Crystal	Space group	Method	Result
thallium aluminum telluride (TlAlTe2)	I4/mcm, no. 140	r2SCAN+rVV10	min. optical phonon freq. (Γ point) 23 cm-1; highest zone-centre vibrational frequency including the LO shift 342 cm-1
dipotassium pentafluoroaluminate	P4/mmm, no. 123	r2SCAN+rVV10	min. optical phonon freq. (Γ point) 103 cm-1; highest zone-centre vibrational frequency including the LO shift 706 cm-1
PtZrSe4	P2/c	r2SCAN+rVV10	min. optical phonon freq. (Γ point) -37 cm-1; highest zone-centre vibrational frequency including the LO shift 257 cm-1
Ba7Ga2(PO4)6	R3, no. 146	DFT (r2SCAN)	min. optical phonon freq. (Γ point) 44 cm-1; maximum zone-center phonon frequency without the nonanalytic correction 1118 cm-1
glaserite-type thallium(I) molybdate	-	r2SCAN+rVV10	min. optical phonon freq. (Γ point) -74 cm-1; highest zone-centre vibrational frequency including the LO shift 913 cm-1
BaPTe3	P21/c, no. 14	r2SCAN+rVV10	min. optical phonon freq. (Γ point) 38 cm-1; highest zone-centre vibrational frequency including the LO shift 400 cm-1
γ-sodium fluoroberyllate	-	r2SCAN+rVV10	min. optical phonon freq. (Γ point) 59 cm-1; highest zone-centre vibrational frequency including the LO shift 947 cm-1
rhombohedral bismuth iodide	-	r2SCAN+rVV10	min. optical phonon freq. (Γ point) 36 cm-1; highest zone-centre vibrational frequency including the LO shift 150 cm-1; lowest principal value of static ε_r 6.05
sodium palladium hydride (NaPdH3)	Pm-3m, no. 221	DFT (r2SCAN)	min. optical phonon freq. (Γ point) 172 cm-1; maximum zone-center phonon frequency without the nonanalytic correction 1377 cm-1
alpha-vanadia	-	r2SCAN+rVV10	min. optical phonon freq. (Γ point) 64 cm-1; highest zone-centre vibrational frequency including the LO shift 1104 cm-1; mean infrared-active phonon frequency 263 cm-1
Na2PtS2	Cmc21	r2SCAN+rVV10	min. optical phonon freq. (Γ point) 31 cm-1; highest zone-centre vibrational frequency including the LO shift 361 cm-1
cesium copper niobium telluride (Cs2CuNbTe4)	Fddd, no. 70	r2SCAN+rVV10	min. optical phonon freq. (Γ point) 17 cm-1; highest zone-centre vibrational frequency including the LO shift 275 cm-1
SbBr2F	Cm, no. 8	r2SCAN+rVV10	min. optical phonon freq. (Γ point) 65 cm-1; highest zone-centre vibrational frequency including the LO shift 485 cm-1
lithium mercury bromide (Li2HgBr4)	Pmn21, no. 31	r2SCAN+rVV10	min. optical phonon freq. (Γ point) 23 cm-1; highest zone-centre vibrational frequency including the LO shift 371 cm-1; mean infrared-active phonon frequency 67 cm-1
lutetium orthoaluminate	Pnma, no. 62	r2SCAN+rVV10	min. optical phonon freq. (Γ point) 99 cm-1; highest zone-centre vibrational frequency including the LO shift 768 cm-1
NaAsS2	C2/c, no. 15	r2SCAN+rVV10	min. optical phonon freq. (Γ point) 47 cm-1; highest zone-centre vibrational frequency including the LO shift 382 cm-1
potassium phosphide (KP2)	Cmcm, no. 63	r2SCAN+rVV10	min. optical phonon freq. (Γ point) -51 cm-1; maximum zone-center phonon frequency without the nonanalytic correction 541 cm-1
BiAsTe2Se	R3m	r2SCAN+rVV10	min. optical phonon freq. (Γ point) 48 cm-1; highest zone-centre vibrational frequency including the LO shift 196 cm-1; mean infrared-active phonon frequency 56 cm-1
α-TiNBr	Pmmn	r2SCAN+rVV10	min. optical phonon freq. (Γ point) 70 cm-1; highest zone-centre vibrational frequency including the LO shift 735 cm-1; mean infrared-active phonon frequency 158 cm-1
Y2H2O	P-3m1	DFT (r2SCAN)	min. optical phonon freq. (Γ point) 138 cm-1; maximum zone-center phonon frequency without the nonanalytic correction 1238 cm-1
bismuth telluride iodide	P3m1, no. 156	r2SCAN+rVV10	min. optical phonon freq. (Γ point) 61 cm-1; highest zone-centre vibrational frequency including the LO shift 156 cm-1; mean infrared-active phonon frequency 65 cm-1
lutetium silver selenide (LuAgSe2)	I41md, no. 109	r2SCAN+rVV10	min. optical phonon freq. (Γ point) -19 cm-1; highest zone-centre vibrational frequency including the LO shift 213 cm-1
Zr2SiAs3	P-4m2	DFT-PBE	min. optical phonon freq. (Γ point) 77 cm-1; maximum zone-center phonon frequency without the nonanalytic correction 280 cm-1
LiGa(CN2)2	C2/m, no. 12	r2SCAN+D4	min. optical phonon freq. (Γ point) 186 cm-1; highest zone-centre vibrational frequency including the LO shift 2286 cm-1
Rb2SbCl5	I4mm, no. 107	r2SCAN+rVV10	min. optical phonon freq. (Γ point) 28 cm-1; highest zone-centre vibrational frequency including the LO shift 362 cm-1; mean infrared-active phonon frequency 67 cm-1
iridium triiodide	C2/m, no. 12	r2SCAN+rVV10	min. optical phonon freq. (Γ point) 60 cm-1; highest zone-centre vibrational frequency including the LO shift 184 cm-1
K2TeI2Cl4	C2/m, no. 12	r2SCAN+rVV10	min. optical phonon freq. (Γ point) 11 cm-1; highest zone-centre vibrational frequency including the LO shift 283 cm-1
potassium thallium oxide (KTlO)	R3m, no. 160	r2SCAN+rVV10	min. optical phonon freq. (Γ point) 90 cm-1; highest zone-centre vibrational frequency including the LO shift 430 cm-1; lowest polar phonon frequency 90 cm-1; static birefringence Δn(0) 1.25
KLiSiF6	P312, no. 149	r2SCAN+rVV10	min. optical phonon freq. (Γ point) 96 cm-1; highest zone-centre vibrational frequency including the LO shift 845 cm-1
lutetium silver copper telluride (Lu2AgCuTe4)	Cm, no. 8	r2SCAN+rVV10	min. optical phonon freq. (Γ point) 40 cm-1; highest phonon frequency 172 cm-1
strontium tetrafluoroborate	I4/m, no. 87	r2SCAN+rVV10	min. optical phonon freq. (Γ point) 61 cm-1; highest zone-centre vibrational frequency including the LO shift 1166 cm-1
RbTa(PO4)2	C2/m, no. 12	r2SCAN+rVV10	min. optical phonon freq. (Γ point) 58 cm-1; highest zone-centre vibrational frequency including the LO shift 1297 cm-1